Simulation summary

- w-BN [#186]: PET-OMat-S (machine-learned potential) (remark: doubtful: it includes the strain energy of another functional's geometry) ΔE relative to P63/mmc 62.12 meV atom⁻¹
- CuSe [#129]: PBEsol+D3(BJ) (remark: doubtful: it includes the strain energy of another functional's geometry) ΔE relative to P63/mmc -9.52 meV atom⁻¹